* Al1 C2 Hf1 [P4/mmm], (110) face, film 13.5 angstroms in thickness: DFT-PBEsol density of states within about 0.2 eV of the Fermi level 0.595 states/eV per atom
* tin sesquiselenide (Sn$_{2}$Se$_{3}$) [R$\bar{3}$m], two-dimensional structure, layer number N = 1: r²SCAN+D3(BJ) density of states within about 0.2 eV of the Fermi level 0.339 states/eV per atom
* Pd6CuAs [I4/mmm], (100) surface, 10.1 Å film: DFT-r2SCAN density of states within about 0.2 eV of the Fermi level 0.670 states/eV per atom
* Cu2 Fe1 Pt1 [I$\bar{4}$m2], (100) face, film 5.5 angstroms in thickness: DFT-r2SCAN density of states within about 0.2 eV of the Fermi level 0.648 states/eV per atom, spin polarisation near the Fermi level -45.44 %, largest spin moment on one atom 3.469 μB
* Rh5 Zn1 [P4/mmm], (101) face, film 10.5 angstroms in thickness: r²SCAN+D3(BJ)-ATM density of states within about 0.2 eV of the Fermi level 1.307 states/eV per atom
* Hf1 N5 Y4 [I4/m], (110) face, film 21.3 angstroms in thickness: DFT (LDA) density of states within about 0.2 eV of the Fermi level 0.152 states/eV per atom
* In2 Pd1 Sr2, (001) surface slab, slab thickness of about 11 Å, indexed in the ordered cell, In atoms nearest the surface replaced with Sn: DFT-PBEsol density of states within about 0.2 eV of the Fermi level 0.537 states/eV per atom
* H2 Pd1 Zr2 [I4/mmm]: r²SCAN-L density of states within about 0.2 eV of the Fermi level 0.682 states/eV per atom
* Hf1 Se1 Te1 [C2/m]: OFR2 density of states within about 0.2 eV of the Fermi level 0.072 states/eV per atom
* Sb2 Sn1 Ti6, (10$\bar{1}$0) surface slab, slab thickness of about 12 Å, indexed in the ordered cell, Ti atoms nearest the surface replaced with Ta: DFT-r2SCAN density of states within about 0.2 eV of the Fermi level 0.781 states/eV per atom
* CrCo3 [P63/mmc], (0001) surface, 3.9 Å film: DFT-PBEsol (remark: doubtful) density of states within about 0.2 eV of the Fermi level 1.117 states/eV per atom, spin polarisation near the Fermi level -64.17 %, largest spin moment on one atom 1.599 μB
* Nb4 Si3 W1 [I4/mcm], (101) face, film 9.0 angstroms in thickness: HISS density of states within about 0.2 eV of the Fermi level 0.322 states/eV per atom